At the HSE06-D3(BJ) level, the band of the rock of CH3 bonded to Mg and Si (mixed with the rock of CH3 bonded to Si; the higher in wavenumber of 2 such; one mode per cell) at the reacting site after the step SiMe3(NMe2) → SiMe3* + NMe2* on bare MgO(100) (1.4 nm² cell) (remark: such values missed their lab check in r2SCAN+rVV10; the product may have lower forms) shows a band position (harmonic approximation) of 866 cm^-1.